With r2SCAN meta-GGA, we obtain for La₃Sc [Imm2, no. 44] (uniaxial strain ∥ [010]: -1.2%) a computed bandgap of 0.0 eV.

Calculations on Sr₂ZrTiO₆ [P4mm, no. 99] with PET-MAD-S 1.6 (machine-learned potential) yield a mean atomic volume of 13 Å^3/atom.